Calculated properties

Within MACE-MPA-0 (machine-learned potential), VCrMnGe in F-43m is found to have a volume of 12 Å³/atom.